First-principles data

Formula, Method, "r(Sn-S), leaving ligand, reactant geometry [angstrom]", sum of Wiberg-Mayer bond orders to the leaving ligand, Relaxed force constant of the breaking bond [N/m], Atoms-in-molecules (AIM) charge on the leaving ligand in the reactant [e], Electronic dissociation energy to frozen fragments [kJ mol⁻¹]
gas-phase reaction SnCl3(SMe) → SnCl3 + SMe, PBE0-D3(BJ), 2.358, 0.94, 213, -0.29, 273